| compound | symmetry | case | functional | remark | substitutional energy [eV] |
|---|---|---|---|---|---|
| wurtzite GaN | P63mc | Al substituting for Ga, 1 in 18 | GGA-PBE | doubtful: it includes the strain energy of another functional's geometry | -1.88 |